Simulation summary

Compound, System, Method, Remark, Core-level Sb 3d5/2 binding-energy shift (relative to Sb bonded to 3 N in gaseous Sb(NMe2)3) [eV], Final-state (screening) part of the Sb 3d5/2 shift (relative to Sb bonded to 3 N in gaseous Sb(NMe2)3) [eV]
OH-terminated α-cristobalite SiO2(101) bearing 4.9 single Si–OH groups per square nanometer, "Sb atom (in C4H12N2Sb; bonded to 2 N, and to O of the surface) of the adsorbed product of the step O-H* + Sb(NMe2)3 → O-Sb(NMe2)2* + HNMe2, 0.61 nm⁻² coverage", r²SCAN ΔSCF on r²SCAN+rVV10 geometries, "not checked against measurements; the product may have lower forms; less sure, as electrons probably drifted into a level that the hole pulls down", 0.97, -0.44